First-principles data

1. tetragonal Zn₂Mn₆CN (P4/mmm): r2SCAN with spin–orbit coupling zinc orbital moment m_orb for S ∥ c -0.002 Bohr magnetons, orbital moment of Zn for a-axis magnetisation -0.001 Bohr magnetons
2. monoclinic Sc₂MnRb₂Se₆ (C2/m): r2SCAN with spin–orbit coupling orbital magnetic moment of manganese with spins along [4 0 1̄] 0.029 Bohr magnetons
3. rhombohedral MnCr₃Ti₂ (R3̄m): r2SCAN with spin–orbit coupling manganese orbital moment m_orb for S ∥ c -0.003 Bohr magnetons, orbital moment of Mn for a-axis magnetisation 0.001 Bohr magnetons
4. tetragonal Ga₂IrRuCa (P4/nmm): r2SCAN with spin–orbit coupling ruthenium orbital moment m_orb for S ∥ c 0.103 Bohr magnetons, orbital moment of Ru for a-axis magnetisation 0.065 Bohr magnetons
5. tetragonal Mn₅Ti₄Zr (P4/mmm): r2SCAN with spin–orbit coupling zirconium orbital moment m_orb for S ∥ c -0.028 Bohr magnetons, orbital moment of Zr for a-axis magnetisation -0.018 Bohr magnetons
6. tetragonal AuCoMn₂ (P4/mmm): r2SCAN with spin–orbit coupling manganese orbital moment m_orb for S ∥ c 0.006 Bohr magnetons, cobalt orbital moment m_orb for S ∥ c 0.051 Bohr magnetons, orbital moment of Mn for a-axis magnetisation 0.003 Bohr magnetons
7. Y2Fe2B2C (C2/m): r2SCAN with spin–orbit coupling μ_orb of Fe (spins ∥ b) 0.018 Bohr magnetons, orbital contribution to the Fe magnetic moment with spins oriented along [1 0 0.43] 0.012 Bohr magnetons
8. monoclinic Nb₂MnS₆ (C2/m): r2SCAN with spin–orbit coupling orbital contribution to the Mn magnetic moment with spins oriented along [−0.01 1 −0.01] 0.003 Bohr magnetons, orbital contribution to the Mn magnetic moment with spins oriented along [0.52 0.09 1] 0.019 Bohr magnetons
9. tetragonal MnCsF₄ (P4/n): r2SCAN with spin–orbit coupling manganese orbital moment m_orb for S ∥ c -0.004 Bohr magnetons
10. tetragonal Pt₂RhCr (P4/mmm): r2SCAN with spin–orbit coupling rhodium orbital moment m_orb for S ∥ c 0.036 Bohr magnetons, platinum orbital moment m_orb for S ∥ c 0.069 Bohr magnetons, orbital magnetic moment of rhodium with spins along [110] 0.018 Bohr magnetons
11. In2CrF6 (P-1): r2SCAN with spin–orbit coupling orbital contribution to the Cr magnetic moment with spins oriented along [1 −0.38 0.38] -0.035 Bohr magnetons, orbital contribution to the Cr magnetic moment with spins oriented along [−0.05 0.85 1] -0.013 Bohr magnetons
12. trigonal SrGeIrO₆ (P3̄1c): r2SCAN with spin–orbit coupling orbital contribution to the Ir magnetic moment with spins oriented along [0.20 0 1] -0.038 Bohr magnetons, orbital contribution to the O magnetic moment with spins oriented along [0.20 0 1] 0.016 Bohr magnetons, orbital contribution to the Ir magnetic moment with spins oriented along [1 0 −0.04] 0.000 Bohr magnetons, orbital contribution to the O magnetic moment with spins oriented along [1 0 −0.04] 0.010 Bohr magnetons
13. tetragonal Pt₃PdRh₂ (P4/mmm): r2SCAN with spin–orbit coupling rhodium orbital moment m_orb for S ∥ c 0.025 Bohr magnetons, orbital moment of Rh for a-axis magnetisation 0.027 Bohr magnetons
14. orthorhombic Pd₃NiMn (Cmcm): r2SCAN with spin–orbit coupling μ_orb of Mn (spins ∥ b) 0.016 Bohr magnetons, manganese orbital moment m_orb for S ∥ c 0.014 Bohr magnetons, nickel orbital moment m_orb for S ∥ c 0.071 Bohr magnetons
15. FePdPtAg (P4mm): r2SCAN with spin–orbit coupling orbital moment of Pt for a-axis magnetisation 0.104 Bohr magnetons, orbital moment of Ag for a-axis magnetisation 0.004 Bohr magnetons
16. orthorhombic Al₂Mn (Cmmm): r2SCAN with spin–orbit coupling manganese orbital moment m_orb for S ∥ c 0.021 Bohr magnetons, orbital moment of Mn for a-axis magnetisation 0.021 Bohr magnetons
17. tetragonal AlVMn₂ (P4/mmm): r2SCAN with spin–orbit coupling manganese orbital moment m_orb for S ∥ c 0.010 Bohr magnetons, orbital moment of Mn for a-axis magnetisation 0.011 Bohr magnetons
18. tetragonal NiNbTi₄ (P4/mmm): r2SCAN with spin–orbit coupling orbital moment of Ni for a-axis magnetisation 0.021 Bohr magnetons
19. monoclinic GdO₂H₂Cl (P2₁/m): r2SCAN with spin–orbit coupling orbital contribution to the Gd magnetic moment with spins oriented along [1 0.03 0.08] 0.014 Bohr magnetons, orbital contribution to the Gd magnetic moment with spins oriented along [0.30 0.67 1] 0.014 Bohr magnetons
20. hexagonal Ru₂Ba₅O₁₀ (P6₃/mmc): r2SCAN with spin–orbit coupling ruthenium orbital moment m_orb for S ∥ c -0.011 Bohr magnetons, orbital moment of Ru for a-axis magnetisation -0.012 Bohr magnetons
21. orthorhombic Al₃Fe₂Y (Cmcm): r2SCAN with spin–orbit coupling orbital moment of Y for a-axis magnetisation -0.003 Bohr magnetons, orbital moment of Fe for a-axis magnetisation 0.058 Bohr magnetons, yttrium orbital moment m_orb for S ∥ c -0.012 Bohr magnetons, iron orbital moment m_orb for S ∥ c 0.064 Bohr magnetons
22. monoclinic Pt₄Rh₃V₂ (C2/m): r2SCAN with spin–orbit coupling orbital contribution to the V magnetic moment with spins oriented along [−0.43 0 1] 0.011 Bohr magnetons
23. tetragonal RuFeZr₂ (P4/mmm): r2SCAN with spin–orbit coupling zirconium orbital moment m_orb for S ∥ c -0.008 Bohr magnetons, iron orbital moment m_orb for S ∥ c 0.025 Bohr magnetons, orbital moment of Zr for a-axis magnetisation -0.010 Bohr magnetons, orbital moment of Fe for a-axis magnetisation 0.022 Bohr magnetons
24. tetragonal NiFe₄Ti₅ (P4/mmm): r2SCAN with spin–orbit coupling nickel orbital moment m_orb for S ∥ c 0.016 Bohr magnetons